Simulation summary

* c-In₂O₃, Mg_In–Fᵢ complex, charge -1, spin 1/2, on the In site with 6 O at a mean 2.18 Å, about C1 symmetry, nucleus: In with 6 O at 2.15 to 2.28 Å and 1 F at 2.16 Å, 2.18 Å from the atom with the most spin: PBEsol on HSE06 geometries (remark: a lower, rearranged state exists; the isotropic part lacks core polarization) isotropic hyperfine coupling constant a_iso for ¹¹⁵In -93.3 MHz, b(¹¹⁵In) (A∥ = a + 2b) -1.14 MHz
* cubic InP [F-43m], P_In–Si_In complex, charge +2, spin 1/2, about Cs symmetry, nucleus: In with 4 P at 2.54 to 2.62 Å, 2.62 Å from the atom with the most spin, mean of 2 alike: r2SCAN on HSE06 geometries (remark: the isotropic part lacks core polarization; in a test radical the isotropic part was over 25% off the all-electron value) isotropic hyperfine coupling constant a_iso for ¹¹⁵In -51.4 MHz, b(¹¹⁵In) (A∥ = a + 2b) 0.67 MHz